a-Al$_{2}$Hf$_{2}$O$_{7}$/AlGaAs$_{2}$
functional: r2SCAN meta-GGA
remark: a learned potential made the glass; this method failed its lab check
insulator density: 6.537 g/cm³
insulator's optical permittivity: 3.517

ZnTe(100) covered by AlSb(100), fit 2
functional: r2SCAN+rVV10
remark: this method missed its lab check
conduction offset (film less substrate): -0.30 eV

Gd$_{2}$BiO$_{2}$(101)/AlGaN$_{2}$(100) [wurtzite (11-20)] interface
functional: r2SCAN+rVV10
shortest distance across: 1.76 Å
interface dipole: -1.29 eV

Zn0.0625Cd0.9375Se/Hg0.6875Cd0.3125Se on Zn0.0625Cd0.9375Se(001)
functional: HSE06 + SOC
electron barrier from the first layer into the second: -0.838 eV
hole barrier from the first layer into the second: -0.403 eV
computed first layer's gap: 1.418 eV
computed second layer's gap: 0.178 eV

crystalline VC on an a-HfSiO$_{4}$ substrate, with 7 O/nm² at the interface
functional: r2SCAN with HSE06 band edges
remark: a learned potential made the glass; doubtful
hole barrier: 3.867 eV

ZrRu(110) contact on cubic GeTe(100)
functional: r2SCAN+rVV10 with HSE06 band edges
remark: this method failed a lab check: a barrier's change between two metals on one substrate
electron barrier: 0.37 eV
hole barrier: -0.09 eV

Mo(110)/Ni$_{2}$Si(100) interface
functional: r2SCAN+rVV10
work of separation: 4.56 J/m²
shortest distance across: 2.35 Å
contact potential: 0.11 eV

Pbcn FeAl3Si2(001) on Fm-3m ScSb(100)
functional: r2SCAN+rVV10
work of separation: 1.66 J/m²
shortest distance across: 2.76 Å
contact potential: 0.44 eV

Zn/Si(110) Schottky junction
functional: r2SCAN meta-GGA
interface energy: 0.85 J/m²

monoclinic MoO$_{2}$(010)/BaMg$_{2}$Sb$_{2}$(0001) interface
functional: r2SCAN+rVV10
remark: this method failed a lab check: work of separation
work of separation: 0.95 J/m²

In0.3125Al0.6875As/Cd0.125Mg0.875Se on InP(110)
functional: HSE06 + SOC
remark: this method failed a lab check: barrier for electrons
electron barrier from the first layer into the second: 0.042 eV

Ge-for-Si substitution at the TiSi$_{2}$(010)/Si(001) interface, TiSi$_{2}$ in the C54 phase, 0.67×10¹⁴/cm²
functional: r2SCAN meta-GGA
remark: the contact is strongly strained; an idealized interface; this method failed its lab check
segregation energy (from the interior of Si): -0.11 eV
segregation energy (from the interior of C54-TiSi2): -0.28 eV

Cu(110) contact to single-layer GeSe
functional: r2SCAN+rVV10 with HSE06 band edges
remark: the sheet didn't stay whole; this method failed a lab check: a barrier's change between two contacts, against spectra
electron barrier: 0.937 eV
hole barrier: 0.933 eV

SrAgP(10$\bar{1}$0) covered by SnO(001)
functional: r2SCAN+rVV10 with HSE06 band edges
valence offset (film less substrate): -0.64 eV
conduction offset (film less substrate): -1.34 eV

WC on GaN(000-1)
functional: r2SCAN with HSE06 band edges
remark: this method failed its lab check
electron barrier: 0.16 eV
hole barrier: 2.99 eV

Os(0001)/TiO$_{2}$(101) (anatase type)
functional: r2SCAN+rVV10
spacing: 1.82 Å

crystalline Cu on an a-ZrO$_{2}$ substrate, with 7 O/nm² at the interface
functional: r2SCAN meta-GGA
remark: a learned potential made the glass
work function of the parted electrode: 5.256 eV
unrelaxed work of separation: 2.913 J/m²

P21/m HfSe3(001) on P4mm PbTiO3(100)
functional: r2SCAN+rVV10
work of separation: 0.42 J/m²
shortest distance across: 3.01 Å
interface dipole: -0.55 eV

P-4m2 InGaP2(100) [zincblende (110)] on Fm-3m ZrO2(110)
functional: r2SCAN+rVV10 with HSE06 band edges
valence offset (film less substrate): 3.24 eV
conduction offset (film less substrate): 0.02 eV

Cu$_{3}$Au(111)/Co2Si-structured Ni$_{2}$Si(101)
functional: r2SCAN+rVV10
work of separation: 3.17 J/m²
work of adhesion (at most twice the metal's surface energy): 3.17 J/m²
contact angle: 19 degrees
spacing: 1.70 Å

P63mc MoN(10-10) on Cmcm CaAg(001)
functional: r2SCAN+rVV10
work of separation: 2.32 J/m²
shortest distance across: 2.22 Å
contact potential: 1.19 eV

ZnTe(110) covered by GaSb(110)
functional: HSE06 hybrid DFT
valence offset (film less substrate): 0.77 eV
experiment: the interface of GaSb with ZnTe: valence band offset 0.34 eV (in size, crystalline ZnTe on GaSb(110), photoemission)

AgScO$_{2}$(01$\bar{1}$2) covered by Ga$_{2}$AsP(100) [zincblende (110)]
functional: r2SCAN+rVV10 with HSE06 band edges
valence offset (film less substrate): 1.97 eV
conduction offset (film less substrate): 0.21 eV

ThSe$_{2}$(001) covered by Ag$_{2}$BaS$_{2}$(0001)
functional: r2SCAN+rVV10 with HSE06 band edges
valence offset (film less substrate): -0.88 eV
conduction offset (film less substrate): 0.06 eV

BaSnO$_{3}$–KNb$_{0.25}$Sb$_{0.75}$O$_{3}$ heterointerface, coherently strained to (001)-oriented SrHfO$_{3}$
functional: a dielectric-dependent hybrid + SOC
remark: this method failed a lab check: barrier for electrons
electron barrier from the first layer into the second: -0.479 eV

Hf on CdSe(0001)
functional: r2SCAN with HSE06 band edges
remark: this method failed a lab check: a barrier's change between two contacts on one III–V crystal; this method failed a lab check: a barrier's change between two nitrides or other such compounds on Si or Ge
electron barrier: -0.23 eV
hole barrier: 1.65 eV

Te_(Ge,Si) at the PtSi(110)/Si$_{0.5}$Ge$_{0.5}$(111) interface, 1.25×10¹⁴/cm²
functional: HSE06 hybrid DFT
remark: a nearly equal site gives another shift; the Fermi level reaches a band edge; a lone dopant may differ; an idealized interface; the same calculation in r2SCAN failed its lab check
electron barrier: 0.30 eV
hole barrier: 0.62 eV

a-Ta$_{2}$O$_{5}$/GaN
functional: r2SCAN with hybrid band edges
remark: a learned potential made the glass
hole barrier: 1.17 eV

RbErO$_{2}$(10$\bar{1}$4) covered by PbS(110)
functional: r2SCAN+rVV10 with HSE06 band edges
remark: 4f levels left out
valence offset (film less substrate): 1.91 eV

Rh(100)/Sr$_{2}$Nb$_{2}$O$_{7}$(010) interface
functional: r2SCAN+rVV10
shortest distance across: 2.13 Å
interface dipole: 1.41 eV

FePt(001)/PtP$_{2}$(100) interface
functional: r2SCAN+rVV10
remark: this method failed a lab check: work of separation
work of separation: 3.53 J/m²

largely disordered AgSr on an a-HfO$_{2}$ substrate, with 4.5 O/nm² at the interface
functional: r2SCAN meta-GGA
remark: a learned potential made the glass; this method failed its lab check
effective work function: 3.552 eV